First-principles data

## P substituted at the W position in non-crystalline W2N, averaged over sites
r²SCAN results
remark: a learned potential made the glass
electrons lost by P according to Bader charge analysis: -0.99 e
atomic volume of P from Bader analysis: 15.7 Å^3
local moment on the P atom: 0.0 Bohr magnetons
nearest-neighbour distance from P: 2.42 Å

## amorphous In-Ga oxide (In:Ga = 1:5), O atom (bonded to 3 Ga; 2.88 Å from the defect) at an O vacancy holding one H (charge +1; as H on metal; the missing O was bonded to 1 In and 2 Ga; nearest metals Ga at 1.8 Å, In at 2.2 Å, Ga at 2.3 Å, Ga at 3.4 Å and Ga at 3.7 Å)
LAK on r²SCAN geometries results
remark: such values missed their lab check; a learned potential made the glass
electric quadrupole coupling constant C_Q of the O-17 nucleus: 4.77 MHz

## (2×1) Si(100) with H on every dimer atom, one each, etch step (*Ge)2(*GeH)SiF + HF(g) + H2O(g) → (*Ge)2SiF2 + *GeH2 + H2O(g) (HF breaking the Si-Ge dimer bond, with H2O as the proton's relay; Ge in place of three of the site's Si neighbours), 1.18 nm² surface cell
ωB97M-V//r²SCAN+rVV10 results
remark: r2SCAN+rVV10 missed its lab check on barriers; a higher saddle may lie on the way; a lower path may exist; the saddle covers only a later part of the step; the saddle covers only part of the step
backward barrier from the adsorbed product state: 1.89 eV

## dissociation of [Co(OH)2(H2O)4]⁺ into [Co(OH)3(H2O)3] and H⁺ in aqueous solution
DLPNO-CCSD(T)/CBS//B3LYP-D4 plus ωB97M-V/SMD solvation with no outer waters and a literature proton hydration energy results
remark: the same calculation in ωB97M-V/SMD missed its lab check; the method's mean absolute error on like measurements is 4.4 log units; a large T1 diagnostic
pKa value at 25 °C: 6.5

## bare RuAl(110), Ru atom (bonded to 10 C) of intact adsorbed RuCp2, coverage 1.00 per nm²
r²SCAN on r²SCAN+rVV10 geometries results
remark: at best metastable, as a reacted form is lower; a charge-transfer final state, so the main line may lie higher
Ru Bader charge (core-hole state, incl. hole charge): 0.34 e
number of electrons gained by the adsorbate on core-hole formation from Bader analysis, which overestimates the charge transfer: 0.70

## the gas-phase reaction GaH2(NHMe) → GaH3 + HN=CH2
PBE0-D3(BJ) results
magnitude of the imaginary frequency at the transition state: 591 cm^-1
r‡(C···H), breaking: 1.767 Å
r‡(Ga···N), breaking: 2.087 Å
R_TS(Ga-H) for bond formation: 1.673 Å

## Si–O bond hydrolysis of the low-k SiCOH model cluster Si(CH3)2F-OSiH3 in liquid water, associative reaction in pure water with 3 more waters included explicitly
r²SCAN-D4/SMD//B3LYP-D4 results
remark: this method missed its lab check
reactant-complex free energy at 25 °C, referenced to the free reactants: 24.0 kJ/mol
ΔG(separated reactants → TS1) for Si-O formation with 2 H transfers at 25 °C: 94.6 kJ/mol
ΔG_IM relative to the sum of the isolated reactants (adduct intermediate, T = 25 °C): 87.0 kJ/mol
G(product complex) − G(separated reactants) at 25 °C: 24.6 kJ/mol

## 4H-SiC (P63mc) with In on 2.78% of the C sites (1.3×10²¹ cm⁻³), periodic array of neutral dopants, site beside 4 Si (hexagonal), at the undoped r2SCAN lattice, site symmetry 3m, no spin-orbit coupling
r²SCAN results
remark: not checked against measurements; another form is close in energy, and other methods may prefer it
calculated mean energy of the majority-spin In p level in the gap (above the valence band edge): 1.41 eV
calculated bottom of the majority-spin In p level in the gap (above the valence band edge): 0.89 eV
calculated top of the majority-spin In p level in the gap (above the valence band edge): 2.06 eV
degree of filling of the majority-spin indium p level in the forbidden gap: 95 %
share on In of the majority-spin In p level in the gap: 32 %